First-principles data

formula; symmetry; case; theory; remark; result
rhombohedral SrCoF6; R-3m; -; HISS; doubtful: the run may have ended in a false, metastable or unconverged electronic or spin state; calculated band gap 0.00 eV
hexagonal HfTiGe; P-62m; -1% uniaxial strain along [11-20]; r2SCAN meta-GGA; -; mean transverse strain 0.290 %
triclinic C10H9IN2O; P-1; -; rVV10; doubtful; electron effective mass 2.76 m_e
Mn5Pt4Au; P4/mmm; no spin; HSE06 hybrid DFT; doubtful: it includes the strain energy of another functional's geometry; energy relative to the ferromagnetic start 3614 meV per Mn atom
trigonal ordered Cd0.5Zn0.5Se0.875Te0.125; P3m1; -; r2SCAN meta-GGA; -; volume 26.5 Å³/atom
monoclinic La4Zr3ScBi2Sb2; C2; -; r2SCAN+D3(BJ)-ATM; -; density of states within about 0.4 eV of the Fermi level 1.222 states/eV per atom
rhombohedral ZnInAsSe; R3m; +4.5% biaxial strain in the (0001) plane; SevenNet-0 (machine-learned potential); -; "energy relative to the unstrained cell 25.21 meV/atom; mean in-plane stress, positive in tension 3.077 GPa"
orthorhombic Mg3In2Sn3; Immm; -; WC; doubtful: it includes the strain energy of another functional's geometry; formation energy -0.13 eV/atom